According to rev-vdW-DF2, the HfSi(210) surface step from HfBr<sub>2</sub>* + H* to HfBr* + HBr* (reaction on the Si-terminated slab, bulk cell b < c < a) (remark: this method puts whole depositions too far uphill) has a surface reaction energy ΔE, each adsorbate in its own cell of 2.50 eV.